Simulation summary

We ran r²SCAN+rVV10 on GaTaOs$_2$ [Fm$\bar{3}$m] and found that its shear modulus is 147 GPa and its Young's modulus is 378 GPa.
When BAsO3 [P212121] is calculated with r²SCAN, the shear modulus is 15 GPa and the Young's modulus is 34 GPa.
We ran r²SCAN+rVV10 on hafnium carbodiimide [Fddd] and found that its shear modulus is 80 GPa and its Young's modulus is 207 GPa.
When Os$_2$CoAs$_6$ [P$\bar{1}$] is calculated with r²SCAN, the shear modulus is 121 GPa and the Young's modulus is 292 GPa.
We ran r²SCAN on Ga$_3$ZnNa$_2$F$_{12}$ [P$\bar{1}$] and found that its shear modulus is 34 GPa and its Young's modulus is 87 GPa.
When CuBSe$_2$ [Pna2$_1$] is calculated with r²SCAN, the shear modulus is 56 GPa and the Young's modulus is 140 GPa.
When Co3RuGa4 [I4/mmm] is calculated with PBEsol, the shear modulus is 97 GPa and the Young's modulus is 251 GPa.
We ran r²SCAN on AlCu$_2$Tb [Fm$\bar{3}$m] and found that its shear modulus is 31 GPa and its Young's modulus is 85 GPa.
We ran r²SCAN on Li$_3$GeSb$_3$Te$_7$ [P3m1] and found that its shear modulus is 9 GPa and its Young's modulus is 25 GPa.
When Cs2ZrTe3 [Cmcm] is calculated with r²SCAN, the shear modulus is 5 GPa and the Young's modulus is 12 GPa.
When Cr$_4$Ti$_3$C$_7$ [R$\bar{3}$m] is calculated with PBEsol, the shear modulus is 204 GPa and the Young's modulus is 504 GPa.
When Fe$_4$Co$_2$TeSe$_5$ [Pm] is calculated with r²SCAN, the shear modulus is 14 GPa and the Young's modulus is 33 GPa.
We ran PBEsol on AuPt$_9$As$_2$Se$_6$ [P1] and found that its shear modulus is 46 GPa and its Young's modulus is 126 GPa.
When Al$_3$Ca$_2$O$_6$ [I$\bar{4}$3m] is calculated with r²SCAN, the shear modulus is 31 GPa and the Young's modulus is 77 GPa.
When TaAlKN$_3$ [Cc] is calculated with r²SCAN+rVV10, the shear modulus is 59 GPa and the Young's modulus is 155 GPa.
When BiCuOSe [P4/nmm] is calculated with r²SCAN+rVV10, the shear modulus is 37 GPa and the Young's modulus is 97 GPa. Measurements on it find a Young's modulus of 76.5 GPa (tetragonal, ZrSiCuAs type).